First-principles data

Q: What does r²SCAN give for a Ga atom (bonded to 4 O; 3.76 Å from the defect) at an O vacancy holding two H (charge +2; as one H on metal and a hydroxyl; the missing O was bonded to 1 In and 3 Zn; nearest metals Zn at 1.9 Å, In at 1.9 Å, Zn at 2.0 Å, Zn at 3.1 Å and Zn at 3.2 Å) in reduced-density amorphous InGaZnO₄ (ρ = 4.75 g cm⁻³) (remark: not checked against measurements; a learned potential made the glass; without the cell's charged background, about 0.2 eV higher per unit of positive charge; with the core hole its sign may differ)?
A: The initial-state chemical shift of the Ga 1s binding energy from its mean in the defect-free film is 0.15 eV and the Ga 1s BE shift (initial state only, same atom, defective minus pristine) is 0.20 eV.